Computed values

Ba2 F2 O2 Zn1 (I4/mmm)
functional: r²SCAN
electron mass (in the ab plane): 0.35 m_e
electron mass (along c): 1.8 m_e